First-principles data

bare TiC(100), ordered monolayer of the thiol C18H38S (R-SH → RS* + ½ H2, R = octadecyl), 4.29 molecules per nm², 2 per cell
functional: r²SCAN+rVV10 on rev-vdW-DF2 geometries
remark: this kind of calculation missed its lab check; such changes were mostly too negative
coating-induced work function change: -1.97 eV

pristine (111) facet of Al, ordered monolayer of the phosphonic acid C12H27O3P (R-PO(OH)2 → RPO3* + H2, R = dodecyl), 4.15 molecules per nm², 2 per cell
functional: optB88-vdW on rev-vdW-DF2 geometries
remark: this kind of calculation missed its lab check; such changes were mostly too negative; noisy by about 0.05 eV; a thicker slab binds a little more weakly
coating-induced work function change: -1.05 eV

pristine (111) facet of Au, ordered monolayer of the alcohol C10H5F17O (R-OH → RO* + ½ H2, R = 1H,1H,2H,2H-perfluorodecyl), 2.29 molecules per nm², 1 per cell
functional: r²SCAN+rVV10 on rev-vdW-DF2 geometries
remark: this kind of calculation missed its lab check; such changes were mostly too negative; without the herringbone reconstruction
coating-induced work function change: 0.46 eV

Si(111), with one OH on each top Si atom, ordered monolayer of the aminosilane C8H21NSi (O-H* + R-SiMe2(NMe2) → O-SiMe2R* + HNMe2, R = butyl), 2.23 molecules per nm², 2 per cell
functional: optB88-vdW on rev-vdW-DF2 geometries
remark: this kind of calculation missed its lab check; such changes were mostly too negative
work function change upon coating (vacuum level shift, no band bending): -0.15 eV

bare Ir(111), ordered monolayer of the carboxylic acid C7HF5O2 (R-COOH → RCOO* + ½ H2, R = pentafluorophenyl), 2.62 molecules per nm², 1 per cell
functional: optB88-vdW on rev-vdW-DF2 geometries
remark: this kind of calculation missed its lab check; such changes were mostly too negative; noisy by about 0.05 eV
coating-induced work function change: -0.41 eV

pristine (0001) facet of Re, ordered monolayer of the carboxylic acid C19H38O2 (R-COOH → RCOO* + ½ H2, R = octadecyl), 5.08 molecules per nm², 1 per cell
functional: r²SCAN+rVV10 on rev-vdW-DF2 geometries
remark: this kind of calculation missed its lab check; such changes were mostly too negative
coating-induced work function change: -1.96 eV

clean AlN(10-10), ordered monolayer of the alcohol C12H26O (R-OH → RO* + H*, R = dodecyl, H* on a surface anion), 3.24 molecules per nm², 1 per cell
functional: BEEF-vdW on rev-vdW-DF2 geometries
remark: this kind of calculation missed its lab check; such changes were mostly too negative
work function change upon coating (vacuum level shift, no band bending): 0.09 eV

clean RuAl(110), ordered monolayer of the alkyne C12H5F17 (R-C≡CH → RCC* + ½ H2, R = 1H,1H,2H,2H-perfluorodecyl), 3.19 molecules per nm², 2 per cell
functional: rev-vdW-DF2
remark: this kind of calculation missed its lab check; r2SCAN+rVV10's magnetism here may be an artefact; such changes were mostly too negative
coating-induced work function change: 0.97 eV

4H-SiC(0001) with one OH on every top-layer Si atom, ordered monolayer of the silanetriol C11H24O3Si (O-H* + R-Si(OH)3 → O-Si(OH)2R* + H2O, R = undec-10-enyl), 4.88 molecules per nm², 2 per cell
functional: optB88-vdW on rev-vdW-DF2 geometries
remark: this kind of calculation missed its lab check; on the hexagonally stacked one of this polytype's two terraces; such changes were mostly too negative; the silanes aren't cross-linked; the uncoated slab has two close forms, which differ in work function
work function change upon coating (vacuum level shift, no band bending): 0.24 eV

bare Ag(111), ordered monolayer of the phosphonic acid C8H19O3P (R-PO(OH)2 → RPO3* + H2, R = octyl), 3.47 molecules per nm², 1 per cell
functional: BEEF-vdW on rev-vdW-DF2 geometries
remark: this kind of calculation missed its lab check; such changes were mostly too negative
coating-induced work function change: 0.45 eV

clean h-La2O3(0001) surface, ordered monolayer of the carboxylic acid C11H5F17O2 (R-COOH → RCOO* + H*, R = 1H,1H,2H,2H-perfluorodecyl, H* on a surface anion), 2.99 molecules per nm², 2 per cell
functional: BEEF-vdW on rev-vdW-DF2 geometries
remark: this kind of calculation missed its lab check; such changes were mostly too negative; includes a rearrangement of the surface
work function change upon coating (vacuum level shift, no band bending): 0.06 eV

bare anatase TiO2(101), ordered monolayer of the phosphonic acid C11H23O3P (R-PO(OH)2 → RPO3H* + H*, R = undec-10-enyl, H* on a surface anion), 3.45 molecules per nm², 2 per cell
functional: rev-vdW-DF2
remark: this kind of calculation missed its lab check; such changes were mostly too negative
work function change upon coating (vacuum level shift, no band bending): -0.92 eV

pristine (110) facet of Nb, ordered monolayer of the carboxylic acid C7H6O2 (R-COOH → RCOO* + ½ H2, R = phenyl), 3.72 molecules per nm², 2 per cell
functional: r²SCAN+rVV10 on rev-vdW-DF2 geometries
remark: this kind of calculation missed its lab check; such changes were mostly too negative; a carboxylate has bent over, and binds through its carbon too
coating-induced work function change: -1.27 eV

clean TiN(100), ordered monolayer of the thiol C8H18S (R-SH → RS* + ½ H2, R = octyl), 3.2 molecules per nm², 2 per cell
functional: r²SCAN+rVV10 on rev-vdW-DF2 geometries
remark: this kind of calculation missed its lab check; such changes were mostly too negative
coating-induced work function change: 1.00 eV

pristine (0001) facet of Ti, ordered monolayer of the carboxylic acid C9H18O2 (R-COOH → RCOO* + ½ H2, R = octyl), 5.39 molecules per nm², 2 per cell
functional: BEEF-vdW on rev-vdW-DF2 geometries
remark: this kind of calculation missed its lab check; r2SCAN+rVV10's magnetism here may be an artefact; such changes were mostly too negative; a carboxylate has bent over, and binds through its carbon too; without spin, though the layer may be magnetic
coating-induced work function change: -1.25 eV

pristine (111) facet of Pt, ordered monolayer of the carboxylic acid C19H38O2 (R-COOH → RCOO* + ½ H2, R = octadecyl), 3.75 molecules per nm², 1 per cell
functional: BEEF-vdW on rev-vdW-DF2 geometries
remark: this kind of calculation missed its lab check; such changes were mostly too negative
coating-induced work function change: -1.66 eV

pristine (111) facet of Cu, ordered monolayer of the carboxylic acid C8H8O2 (R-COOH → RCOO* + ½ H2, R = benzyl), 4.55 molecules per nm², 2 per cell
functional: BEEF-vdW on rev-vdW-DF2 geometries
remark: this kind of calculation missed its lab check; such changes were mostly too negative
coating-induced work function change: -0.64 eV

hydroxylated rutile SnO2(110), with 4.7 terminal OH and 4.7 bridging OH per nm², ordered monolayer of the silanetriol C8H20O3Si (O-H* + R-Si(OH)3 → O-Si(OH)2R* + H2O, R = octyl), 3.11 molecules per nm², 2 per cell
functional: BEEF-vdW on rev-vdW-DF2 geometries
remark: this kind of calculation missed its lab check; sensitive to the slab's thickness; such changes were mostly too negative; the silanes aren't cross-linked
work function change upon coating (vacuum level shift, no band bending): 0.21 eV

bare Ta(110), ordered monolayer of the phosphonic acid C6H7O3P (R-PO(OH)2 → RPO3H* + ½ H2, R = phenyl), 4.35 molecules per nm², 2 per cell
functional: optB88-vdW on rev-vdW-DF2 geometries
remark: this kind of calculation missed its lab check; such changes were mostly too negative; noisy by about 0.05 eV; a ring has leant over, and binds through its carbons; a proton has passed between the heads, so the equation gives their average form
coating-induced work function change: -1.15 eV

unpassivated tetragonal W2N(001) slab with the β-Mo2N structure, ordered monolayer of the phosphonic acid C12H27O3P (R-PO(OH)2 → RPO3H* + ½ H2, R = dodecyl), 3.64 molecules per nm², 2 per cell
functional: BEEF-vdW on rev-vdW-DF2 geometries
remark: this kind of calculation missed its lab check; such changes were mostly too negative
coating-induced work function change: -1.84 eV

adsorbate-free α-Al2O3(1-102), ordered monolayer of the sulfonic acid C8H18O3S (R-SO3H → RSO3* + H*, R = octyl, H* on a surface anion), 2.74 molecules per nm², 2 per cell
functional: r²SCAN+rVV10 on rev-vdW-DF2 geometries
remark: this kind of calculation missed its lab check; such changes were mostly too negative
work function change upon coating (vacuum level shift, no band bending): -0.20 eV

pristine (0001) facet of Co, ordered monolayer of the amine C10H6F17N (R-NH2 → RNH2*, R = 1H,1H,2H,2H-perfluorodecyl), 2.72 molecules per nm², 1 per cell
functional: optB88-vdW on rev-vdW-DF2 geometries
remark: this kind of calculation missed its lab check; such changes were mostly too negative; noisy by about 0.05 eV
coating-induced work function change: -1.11 eV

bare rutile GeO2(110), ordered monolayer of the sulfonic acid C8H18O3S (R-SO3H → RSO3* + H*, R = octyl, H* on a surface anion), 2.8 molecules per nm², 1 per cell
functional: BEEF-vdW on rev-vdW-DF2 geometries
remark: this kind of calculation missed its lab check; sensitive to the slab's thickness; such changes were mostly too negative
work function change upon coating (vacuum level shift, no band bending): -1.82 eV

clean GaN(10-10), ordered monolayer of the carboxylic acid C19H38O2 (R-COOH → RCOO* + H*, R = octadecyl, H* on a surface anion), 2.43 molecules per nm², 2 per cell
functional: rev-vdW-DF2
remark: this kind of calculation missed its lab check; such changes were mostly too negative
work function change upon coating (vacuum level shift, no band bending): -1.09 eV

pristine (110) facet of Mo, ordered monolayer of the sulfonic acid C10H5F17O3S (R-SO3H → RSO3* + ½ H2, R = 1H,1H,2H,2H-perfluorodecyl), 3.58 molecules per nm², 1 per cell
functional: optB88-vdW on rev-vdW-DF2 geometries
remark: this kind of calculation missed its lab check; such changes were mostly too negative; noisy by about 0.05 eV
coating-induced work function change: -0.05 eV

theta-TaN(0001) terminated by Ta, ordered monolayer of the carboxylic acid C9H18O2 (R-COOH → RCOO* + ½ H2, R = octyl), 3.84 molecules per nm², 2 per cell
functional: optB88-vdW on rev-vdW-DF2 geometries
remark: this kind of calculation missed its lab check; such changes were mostly too negative; noisy by about 0.05 eV; a carboxylate has bent over, and binds through its carbon too
coating-induced work function change: -2.31 eV

uncoated beta-Ga2O3(010), ordered monolayer of the thiol C6H6S (R-SH → RS* + H*, R = phenyl, H* on a surface anion), 4.37 molecules per nm², 3 per cell
functional: BEEF-vdW on rev-vdW-DF2 geometries
remark: this kind of calculation missed its lab check; such changes were mostly too negative
work function change upon coating (vacuum level shift, no band bending): -1.19 eV

pristine (111) facet of Ni, ordered monolayer of the thiol C12H10S (R-SH → RS* + ½ H2, R = biphenyl-4-yl), 3.85 molecules per nm², 2 per cell
functional: optB88-vdW on rev-vdW-DF2 geometries
remark: this kind of calculation missed its lab check; such changes were mostly too negative; noisy by about 0.05 eV
coating-induced work function change: -1.45 eV

bare wurtzite ZnO(10-10), ordered monolayer of the alcohol C12H26O (R-OH → RO* + H*, R = dodecyl, H* on a surface anion), 3.98 molecules per nm², 2 per cell
functional: BEEF-vdW on rev-vdW-DF2 geometries
remark: this kind of calculation missed its lab check; such changes were mostly too negative; protons moved, so the layer isn't quite the equation's product
work function change upon coating (vacuum level shift, no band bending): -0.92 eV

bare WC(0001), ending in W, ordered monolayer of the thiol C6H6S (R-SH → RS* + ½ H2, R = phenyl), 3.42 molecules per nm², 1 per cell
functional: optB88-vdW on rev-vdW-DF2 geometries
remark: this kind of calculation missed its lab check; such changes were mostly too negative; noisy by about 0.05 eV; a ring has leant over, and binds through its carbons
coating-induced work function change: -1.88 eV

bare tetragonal SrTiO3(001), TiO2-ended, ordered monolayer of the thiol C6H6S (R-SH → RS* + H*, R = phenyl, H* on a surface anion), 3.3 molecules per nm², 1 per cell
functional: BEEF-vdW on rev-vdW-DF2 geometries
remark: this kind of calculation missed its lab check; such changes were mostly too negative
work function change upon coating (vacuum level shift, no band bending): 0.05 eV

pristine (0001) facet of Ru, ordered monolayer of the phosphonic acid C10H6F17O3P (R-PO(OH)2 → RPO3H* + ½ H2, R = 1H,1H,2H,2H-perfluorodecyl), 3.17 molecules per nm², 2 per cell
functional: r²SCAN+rVV10 on rev-vdW-DF2 geometries
remark: this kind of calculation missed its lab check; such changes were mostly too negative
coating-induced work function change: -0.52 eV